Simulation summary

rSCAN predicts that Al substituting for Sn in alpha-Sn (Fd-3m) (12.5% Al) has a near-Fermi-level density of states (DOS, window half-width ≈ 0.4 eV) of 0.372 states/eV per atom.